Calculated properties

AlPd in #198, random distribution of Al on the Pd sublattice, concentration 12% on the palladium sublattice, 6.2 per 100 sites overall, frozen ions, orientationally averaged
functional: r²SCAN + Kubo-Greenwood on PBEsol geometries
remark: not checked against measurements; over 15% unsure, as the sampled cells differ
ρ0: 72.7 μΩ·cm
specific residual resistivity of the defects ρ0/c: 12 μΩ cm per % of sites

gas-phase reaction RuCpH(CO)2 → RuCp(CO)2 + H
functional: a collision-limit estimate on ωB97M-V//PBE0-D3(BJ)
remark: not checked against measurements
log10 of the upper-bound first-order rate constant (s⁻¹) in the high-pressure limit at 200 °C: -17.7
log10 of the upper-bound first-order rate constant (s⁻¹) in the high-pressure limit at 300 °C: -11.7
log10 of the upper-bound first-order rate constant (s⁻¹) in the high-pressure limit at 400 °C: -7.5

amorphous InGaZnO_x (In/Ga/Zn molar ratio 4/1/1), O atom (bonded to 3 In and 1 Zn at 1.95 to 2.25 Å), quenched, defect-free, sample ID 1
functional: r²SCAN with semicore states
remark: such values missed their lab check; a learned potential made the glass
NQCC C_Q for ¹⁷O: -1.86 MHz

interstitial H in amorphous In-Zn-O with an In/Zn atomic ratio of 2/1, averaged over samples
functional: r²SCAN + transition-state theory
remark: a learned potential made the glass; the activation energy is too high, to judge by measurements
log10 defect diffusivity (cm²/s), 100 °C, EF at conduction band minimum, trapping at q = -1: -18.6
log10 defect diffusivity (cm²/s), 200 °C, EF at conduction band minimum, trapping at q = -1: -15.0
log10 defect diffusivity (cm²/s), 300 °C, EF at conduction band minimum, trapping at q = -1: -12.6
log10 defect diffusivity (cm²/s), 400 °C, EF at conduction band minimum, trapping at q = -1: -11.0

Pca2_1 Hf0.5Zr0.5O2(111) ferroelectric capacitor with Ir(111) electrodes under short-circuit boundary conditions, monodomain ordered-alloy ferroelectric 4 cation layers thick, fcc Ir constrained to its in-plane lattice, abrupt interfaces, polarization with respect to Fm-3m fluorite
functional: r²SCAN+rVV10
remark: not checked against measurements; rough, as the film has no bulk-like middle
film-center-to-bulk ratio of out-of-plane polarization: 109 %

Zn2BaSi2 in #139, after r2SCAN structural relaxation
functional: PBEsol + Boltzmann transport with a constant relaxation time
remark: the same calculation in r2SCAN missed its lab check on Hall coefficients for a constant mean free path; a component's sign depends on the scattering that is assumed
ordinary Hall coefficient for B ∥ a and ωcτ ≪ 1 at 295 K (RH < 0 for electrons): 4.94 ×10⁻¹⁰ m³/C
low-field ordinary Hall coefficient RH at 295 K for B ∥ c: -1.39 ×10⁻¹⁰ m³/C
ordinary ⟨RH⟩ (295 K, B → 0, orientation average): 2.83 ×10⁻¹⁰ m³/C

CHCNCH* → CHNC* + CH* on Ru(10-11)
functional: r²SCAN+rVV10//rev-vdW-DF2
remark: not checked against measurements
energy of reaction with all species adsorbed separately: -1.01 eV

a-SiO2 functionalized with OH at 4.1 groups/nm², adsorbed product of the step O-H* + O-Hf(OMe)3* → (O)2Hf(OMe)2* + MeOH (earlier: Hf(OMe)4 monomer binds at O-H and loses OMe as MeOH), adsorption density 0.69 nm⁻²
functional: r²SCAN on r²SCAN+rVV10 geometries
remark: one small patch, and a learned potential made the glass; the surface is metastable, as it has a lower form; the product may have lower forms
E_vac(with adsorbate) − E_vac(without adsorbate): -0.49 eV